BaSrRu2O6 (P4/mmm, No. 123) (at 3 GPa) was studied in DFT (PBEsol), where its net magnetic moment μ equals 0.34 Bohr magnetons per atom. Within revPBE, MnCoPtPd (Pmmm, No. 47) (on the lattice of MnCoPtNi) is found to have a net magnetic moment μ of 1.14 Bohr magnetons per atom. Within DFT (PBEsol), full-Heusler FeNi2Si is found to have a net magnetic moment μ of 0.77 Bohr magnetons per atom. Within DFT (PBEsol), KTiZr2O6 (P4/mmm, No. 123) is found to have a net magnetic moment μ of 0.10 Bohr magnetons per atom. VMnAg5 (Cm) (+2.25% shear strain between [010] and [001]) was studied in DFT (PBE) (remark: not the ground state), where its net magnetic moment μ equals 0.97 Bohr magnetons per atom. Fe2PtNi5 (P4/mmm, No. 123) (+1% uniaxial strain along [001]) was studied in DFT (PBE), where its net magnetic moment μ equals 1.19 Bohr magnetons per atom. MnGa2O4 (Fd-3m) was studied in HSEsol, where its net magnetic moment μ equals 0.00 Bohr magnetons per atom. Within DFT (PBE), Fe7Co (Im-3m, No. 229) is found to have a net magnetic moment μ of 2.29 Bohr magnetons per atom. Pt2CoVSi4 (Pm, No. 6) was studied in DFT (PBE), where its net magnetic moment μ equals 0.17 Bohr magnetons per atom. CaV2Al2O7 (C2/c, No. 15) was studied in r2SCAN meta-GGA, where its net magnetic moment μ equals 0.00 Bohr magnetons per atom. TaNbCo4 (R-3m, No. 166) was studied in DFT (PBEsol) (remark: doubtful), where its net magnetic moment μ equals 0.07 Bohr magnetons per atom. ErTlTe2 (R-3m, No. 166) was studied in PW91, where its net magnetic moment μ equals 0.68 Bohr magnetons per atom. NbWCo4 (F-43m) was studied in r2SCAN meta-GGA, where its net magnetic moment μ equals 1.24 Bohr magnetons per atom. Within HSE06 hybrid DFT, RbYCr2O6 (P4/mmm) is found to have a net magnetic moment μ of 0.40 Bohr magnetons per atom. RuCo3Cu2 (Pmmm, No. 47) was studied in DFT-LDA, where its net magnetic moment μ equals 0.84 Bohr magnetons per atom. double perovskite Ba2CaIrO6 was studied in WC (remark: not the ground state), where its net magnetic moment μ equals 0.26 Bohr magnetons per atom. Within PBE+U, Pb2MnB2O6 (P21/c, No. 14) is found to have a net magnetic moment μ of 0.00 Bohr magnetons per atom. Within DFT (PBE), YMn2GeC (Cmcm) (spins alternating (100) planes) is found to have a net magnetic moment μ of 0.00 Bohr magnetons per atom. Co3Pt2 (C2/m, No. 12) was studied in DFT-LDA, where its net magnetic moment μ equals 1.16 Bohr magnetons per atom. Within DFT (PBE), RuIrNi (P3m1, No. 156) (remark: doubtful) is found to have a net magnetic moment μ of 0.08 Bohr magnetons per atom. Within r2SCAN meta-GGA, Mn2Ni2W2O9 (P-3c1) is found to have a net magnetic moment μ of 0.80 Bohr magnetons per atom. Within DFT (PBE), FeB-type MnB (Pnma) (spins ferromagnetic) is found to have a net magnetic moment μ of 0.94 Bohr magnetons per atom. When MnB (Pnma) is measured, the saturation moment per atom is 0.96 μB (0 K). B2 AuMn was studied in DFT (PBEsol) (remark: not the ground state), where its net magnetic moment μ equals 2.07 Bohr magnetons per atom. RuCoNi (I4mm, No. 107) was studied in DFT (PBEsol) (remark: doubtful), where its net magnetic moment μ equals 0.33 Bohr magnetons per atom.